DFT results

Crystal & System & Theory & Si 2p3/2 core ionization energy (vacuum-level reference, calibrated using one measured peak) [eV] & ΔEB(Si 2p3/2) relative to Si bound to 4 H in SiH4(g) [eV] \\
\hline
gaseous diiodosilane (SiH2I2) & Si atom (bonded to 2 H and 2 I), isolated-molecule calculation & PBEsol ΔSCF on r2SCAN+rVV10 geometries & 107.97 & 0.87 \\